Computed values

Within HSE06 on r2SCAN geometries, a Ga atom (bonded to 4 O; 3.81 Å from the defect) at an O vacancy (charge 0; the missing O was bonded to 1 In and 2 Ga; nearest metals Ga at 1.5 Å, Ga at 1.7 Å, In at 2.4 Å, In at 3.2 Å and Ga at 3.6 Å) in amorphous InGaZnO4 (cooled at 3 K/ps) (remark: such values missed their lab check; a learned potential made the glass) is found to have a quadrupole interaction constant C_Q of the ⁷¹Ga nucleus of 27.8 MHz.